First-principles data

With r2SCAN molecular dynamics, we obtain for the recoil ejection of WH from the surface of initially bare W(110), then modified (added H: 4.7 per nm²) (kick along the outward normal to the group WH as a whole with ligands that it shared with its neighbours, which has 10 W-W, 1 W-H and 2 H-W bonds to the surface and whose W lies 1.11 Å below the highest atom, 0.85 nm² cell at 0 K) (remark: not checked against measurements) an outward kinetic energy of the emitted tungsten atom far from the surface, estimated for a recoil of 11.4 eV of 0.28 eV and an outward kinetic energy of the emitted tungsten atom far from the surface, estimated for a recoil of 15.36 eV of 4.40 eV.